The (N(O)–Hᵢ) defect complex in quartz (SiO₂) (P3₂21) (charge +1, spin 1/2, about C1 symmetry, nucleus: O with 2 Si at 1.59 to 1.63 Å, 2.64 Å from the atom with the most spin) was studied in DFT-HSE06, where its net p spin on the atom (in its PAW sphere) equals 0.030 electrons.